compound; space group; system; theory; remark; result
alpha-quartz O₂Si; P3₂21, trigonal; Hᵢ-Zr_Si complex, charge +1, atom: O with 1 H at 0.99 Å, 1 Si at 1.70 Å and 1 Zr at 2.13 Å, 1.0 Å from the defect; r2SCAN ΔSCF; such values missed their lab check; "core-level O 1s binding-energy shift (relative to the perfect crystal) 2.85 eV; initial-state part of the O 1s shift (relative to the perfect crystal) 2.93 eV; final-state (screening) part of the O 1s shift (relative to the perfect crystal) -0.08 eV"
low-density a-InGaZnO₄ (ρ = 4.75 g/cm³); -; "O atom (of a hydroxyl; neighbours Zn at 2.05 Å (which has 5 O), In at 2.21 Å (5 O), In at 2.37 Å (6 O); H at 0.981 Å; 0.98 Å from the defect) at interstitial H (charge +1; as a hydroxyl; nearest metals In at 2.6 Å, In at 2.6 Å, Zn at 2.8 Å, In at 2.8 Å and Zn at 3.0 Å)"; r2SCAN ΔSCF; "a learned potential made the glass; without the cell's charged background, about 0.2 eV higher per unit of positive charge"; core-level O 1s binding-energy shift (relative to its element's mean in the defect-free film) 1.24 eV
indium gallium oxide (amorphous, 3 In per 1 Ga); -; "O atom (neighbours In at 2.15 Å (which has 5 O), In at 2.16 Å (5 O), In at 2.30 Å (6 O), In at 2.33 Å (6 O); 1.95 Å from the defect) at an O vacancy (charge +2; the missing O was bonded to 4 In; nearest metals In at 2.0 Å, In at 2.2 Å, In at 2.3 Å, In at 3.0 Å and Ga at 3.2 Å)"; HSE06 ΔSCF on r2SCAN geometries; "not checked against measurements; a learned potential made the glass; without the cell's charged background, about 0.2 eV higher per unit of positive charge"; core-level O 1s binding-energy shift (relative to its element's mean in the defect-free film) 0.34 eV
monoclinic HfO₂; P2₁/c, monoclinic; B_Hf defect, charge -1, atom: O with 1 B at 1.36 Å and 2 Hf at 2.15 to 2.23 Å, 1.4 Å from the defect; HSE06 ΔSCF on r2SCAN geometries; such values missed their lab check; "core-level O 1s binding-energy shift (relative to the same site in the perfect crystal) 1.15 eV; core-level O 1s binding-energy shift (relative to the mean over O's sites in the perfect crystal) 0.89 eV"
Al₂O₃-covered, cation-terminated In₀.₅Ga₀.₅As(001); -; "O atom (bonded to 3 Al at 1.78 to 1.91 Å; 2.8 Å from the defect's centre; 4.1 Å into the amorphous Al2O3 from the interface) at an O vacancy (charge +2; 5.8 Å into the amorphous Al2O3 from the interface) in a stack"; HSE06 ΔSCF; "atoms' shifts narrowly missed their lab check; one small model of the interface; the alloy is an ordered stand-in; atoms move off their sites"; core-level O 1s binding-energy shift (relative to the mean line inside the amorphous Al2O3 without the defect) -0.05 eV
a-Ga₂O₃; -; "O atom (neighbours Ga at 1.88 Å (which has 4 O), Ga at 1.89 Å (4 O), Ga at 1.95 Å (5 O); 1.97 Å from the defect) at an O vacancy (charge +2; the missing O was bonded to 2 Ga; nearest metals Ga at 2.4 Å, Ga at 2.7 Å, Ga at 3.0 Å, Ga at 3.3 Å and Ga at 3.5 Å)"; HSE06 ΔSCF on r2SCAN geometries; "not checked against measurements; a learned potential made the glass; without the cell's charged background, about 0.2 eV higher per unit of positive charge"; core-level O 1s binding-energy shift (relative to its element's mean in the defect-free film) 0.76 eV
O-enriched TiN(001)/monoclinic HfO₂(010)/TiN(001) heterostructure (O excess of 3.7 nm⁻²); -; "O atom (bonded to 3 Hf at 2.07 to 2.27 Å; 2.3 Å from the defect's centre; 4.7 Å into the monoclinic HfO2(010) from the electrode's outer plane) at an O vacancy (4.3 Å into the monoclinic HfO2(010) from the electrode's outer plane) in a stack"; r2SCAN ΔSCF; "atoms' shifts narrowly missed their lab check; one small model of the interface; includes a wider rearrangement of the stack; the shift's zero is unsure by a few tenths of an eV"; core-level O 1s binding-energy shift (relative to the mean line 3 to 5.5 Å from the metal in the monoclinic HfO2(010) without the defect) 0.03 eV
SiO₂/Si(001) interface at a compressive biaxial strain of 1.5%; -; "O atom (bonded to 2 Si at 1.61 Å with an angle of 134°; 2.7 Å into the amorphous SiO2 from the interface) in a stack"; r2SCAN ΔSCF on HSE06 geometries; "atoms' shifts narrowly missed their lab check; one small model of the interface"; core-level O 1s binding-energy shift (relative to the mean line inside the amorphous SiO2) -0.06 eV